According to DFT (PBE), In$_{3}$N$_{4}$Nb (space group Pm$\bar{3}$m, No. 221) (remark: doubtful: it includes the strain energy of another functional's geometry) has an excess enthalpy over a mechanical mixture of Fm$\bar{3}$m InN and Fm$\bar{3}$m NbN of 230.8 meV per atom. At the DFT (PBE) level, a (11-20) film of CoPt (about 8 Å thick ({110} on the underlying cubic axes)) shows a total magnetic moment per atom of 1.2 μB/atom. According to r2SCAN meta-GGA, a (111) slab of CdH$_{2}$ (space group Fm$\bar{3}$m, No. 225) (14.6 Å film) has a computed VBM–CBM gap of 0.0 eV. According to DFT (PBEsol), Y substituting for Zr in BaSrZrTiO6 (space group I-4) (1 in 4) has a computed energy separation between the highest filled and lowest empty states of 0.000 eV. According to DFT (PBEsol), CoGePtSi (space group P2$_{1}$, No. 4) has a density of electronic states g(E) within roughly 0.2 eV on either side of the Fermi level of 0.485 states/eV per atom. At the HSE06+D3(BJ) level, a neutral tin monovacancy in GeO$_{8}$SiSn$_{2}$ (space group Cmmm, No. 65) (24-atom cell) shows a computed widest band gap in the vicinity of the Fermi level of 1.893 eV, a computed energy separation between the highest filled and lowest empty states of 0.329 eV, a total spin magnetic moment of the cell of 2 Bohr magnetons and a largest single-site spin moment (m$_{max}$) of 0.606 Bohr magnetons. At the MACE-MPA-0 (machine-learned potential) level, AlInO$_{6}$Sc$_{2}$ (space group Cm, No. 8) (remark: doubtful: the cell and its end members may not have kept one structure) shows an excess enthalpy over a mechanical mixture of C2/m InScO$_{3}$ and C2/m AlScO$_{3}$ of 81.84 meV per atom. According to PET-OMAD-S (machine-learned potential), a (11$\bar{2}$0) slab of C$_{3}$NZr$_{4}$ (space group R$\bar{3}$m, No. 166) (5.0 Å film) has a specific surface energy of 3.5 J/m^2. According to DFT (PBE), the (10-10) surface of α-NiS (space group P63/mmc) (5.9 Å film) has a work function Φ of 5.2 eV. According to DFT-LDA, a sheet of WSSe (space group R3m) (3 layers) (remark: doubtful) has an E$_{vac}$ − E$_{CBM}$ of 5.1 eV. At the DFT (PBE) level, a (10$\bar{1}$0) slab of hcp Ru (space group P6$_{3}$/mmc, No. 194) (14.1 Å film) shows a mean NN distance of 2.642 Å, a slab thickness d between the centres of the outermost atoms of 12.36 Å and a shortest interatomic contact of 2.618 Å. According to DFT (PBEsol), the (001) surface of rock-salt ZrN (space group Fm-3m) (20.5 Å film) has a work function Φ of 2.3 eV. Measurements on ZrN (Fm-3m) find a work function of 3.9 eV. At the DFT (PBEsol) level, a silicon-for-gallium substitution (site 1 of 3) in Al$_{3}$As$_{4}$Ga$_{3}$P$_{2}$ (space group P3m1, No. 156) (1 in 9) (remark: doubtful) shows a substitutional energy of 1.2 eV. According to revPBE, InLi$_{2}$Pb (space group P4/mmm, No. 123) has a density of electronic states g(E) within roughly 0.4 eV on either side of the Fermi level of 0.331 states/eV per atom. According to DFT (PBEsol), a neutral Ga-on-P antisite in zinc-blende GaP (space group F-43m) (32-atom cell, P-rich) has an E$_{form}$ of 3.5 eV. At the r2SCAN meta-GGA level, BiMn (space group P6$_{3}$/mmc, No. 194) shows a total magnetic moment per atom of 1.8 μB/atom. When BiMn (P63/mmc) is measured, the saturation moment per atom is 1.92 μB (NiAs type, low-temperature phase).